DFT results

Calculations on perovskite BaTiO3 with 1 La for Ba and 1 N for O in 8 formula units (lowest arrangement found, stress-free, space group Cm, pseudocubic axes a ≤ b ≤ c, single domain at 0 K and fixed strain) with r2SCAN+rVV10 with PBEsol's Born charges and ε∞ (remark: this method missed its lab check; the cell is polar, so this may be a frozen ferroelectric's response) yield a lowest principal value of the static dielectric constant κ of 37.6, a middle eigenvalue of the static dielectric tensor of 96.1 and a highest principal value of the static permittivity tensor of 144.